Calculated properties

We ran ωB97X-D3(BJ) on gaseous ZnCl(dmp) (name: chloro(3-dimethylaminopropyl)zinc) and found that its net Hirshfeld charge on the Zn atom is 0.43 e, its net Hirshfeld charge on the Cl atom is -0.38 e and its Hirshfeld charge on the 3-dimethylaminopropyl ligand is -0.05 e.